underdense amorphous InGaZnO₄ of density 5.24 g/cm³, O atom (bonded to 1 In, 2 Ga and 1 Zn; 2.87 Å from the defect) at an O vacancy holding one H (charge -1; as H on metal; the missing O was bonded to 2 In and 1 Ga; nearest metals In at 1.6 Å, In at 2.0 Å, In at 2.9 Å, In at 3.5 Å and Ga at 3.5 Å) by HSE06 on r²SCAN geometries (remark: such values missed their lab check; a learned potential made the glass; metals trap two of the electrons, and in HSE06 such forms are almost never as stable as charge +1; the sign means little, as η is near 1) → C_Q (e²qQ/h) of ¹⁷O 2.88 MHz